First-principles data

hexagonal GeSb2Te4 by r2SCAN+SOC (remark: The undoped crystal's own electrons and holes change the coefficient by 10 μV/K or more up to 10¹⁸ per cm³ at 300 K, up to 10¹⁹ at 600 K and up to 10²⁰ at 900 K, and the second set's often at heavier doping and lower temperature too. Those values hang on the gap, and on giving electrons and holes the same relaxation time. r2SCAN usually makes a gap too narrow. HSE06 gives these bands a gap of 0.21 eV) → a-axis Seebeck coefficient αa (undoped, T = 600 K) 33 μV/K, a-axis Seebeck coefficient αa (undoped, T = 900 K) 18 μV/K
monoclinic As1 Ga3 Se2 Te1 (Cm) by r2SCAN+SOC (remark: The undoped crystal's own electrons and holes change the coefficient by 10 μV/K or more up to 10¹⁸ per cm³ at 600 K and up to 10¹⁹ at 900 K, and the second set's often at heavier doping and lower temperature too. Those values, of which some even have their sign reversed, hang on the gap, and on giving electrons and holes the same relaxation time. r2SCAN usually makes a gap too narrow. HSE06 gives these bands a gap of 0.85 eV) → thermopower S (undoped, best-conducting direction, 300 K) -142 μV/K
AgBiSeS (P63mc) by r2SCAN+SOC (remark: The undoped crystal's own electrons and holes change the coefficient by 10 μV/K or more up to 10¹⁹ per cm³ at 600 K and up to 10²⁰ at 900 K, and the second set's often at heavier doping and lower temperature too. Those values, of which some even have their sign reversed, hang on the gap, and on giving electrons and holes the same relaxation time. r2SCAN usually makes a gap too narrow. HSE06 gives these bands a gap of 0.85 eV) → intrinsic thermopower at 300 K -717 μV/K
triclinic S3 Sb2 (P-1) by r2SCAN+SOC → intrinsic thermopower at 900 K -426 μV/K